First-principles data

crystal	case	theory	remark	core-level Zr 3d5/2 binding energy (from the vacuum level of the adsorbate-free surface, calibrated to one measured line) [eV]
hydroxylated monoclinic ZrO2(-111), with 4.5 bridging OH per nm²	surface Zr atom (bonded to 6 O; 1.4 Å below the adsorbate-free surface's top heavy atom) beside the adsorbed product of the step O-H* + O-Hf(C5H5)(NMe2)2* → (O)2Hf(C5H5)(NMe2)* + HNMe2 (earlier: HfCp(NMe2)3 binds at O-H and loses NMe2 as HNMe2), coverage 0.75 per nm²	HSE06 ΔSCF on r2SCAN+rVV10 geometries	its lab check passed, but had no case like this; its calibration, in a metal, may not carry over; the product may have lower forms; less sure for a transition metal in a compound	186.47